Calculated properties

r2SCAN meta-GGA predicts that the (0001) surface of CsTh3Sb4 (R-3m) (another cut) has a surface energy of 0.60 J/m².
DFT (PBE) predicts that an Ir2Ba(10-11) slab (P6/mmm) has a surface energy of 0.82 J/m².
r2SCAN+rVV10 gives the (101) surface of Cs2PdBr4 (P42/mnm) a surface energy of 0.14 J/m².
r2SCAN meta-GGA gives a Pd3K2As(10-11) slab (R-3m) a surface energy of 0.44 J/m².
r2SCAN meta-GGA predicts that a Ru3SrC(111) slab (Pm-3m) has a surface energy of 1.17 J/m².
r2SCAN+rVV10 gives a Ba3NPo(211) slab (Pm-3m) a surface energy of 0.31 J/m².
r2SCAN meta-GGA predicts that an AlRu2La2(100) slab (C2/c) has a surface energy of 1.14 J/m².
r2SCAN meta-GGA gives a Hf4NS(0001) slab (P-6m2) a surface energy of 1.00 J/m².